{"formula": "Ti2W3", "sg": "R-3m", "case": "+2% biaxial strain in the (0001) plane", "xc": "DFT (LDA)", "DOS within ~0.2 eV of E_F [states/eV per atom]": 1.157, "ΔE vs. the undeformed cell [meV atom⁻¹]": 11.51, "average in-plane stress (tensile positive) [GPa]": 6.233}